DFT results

HSEsol, of the electrons alone, at long wavelengths predicts that chalcopyrite MgSiAs₂ has an optical anisotropy Δn of 0.052 and an index of refraction of 2.925.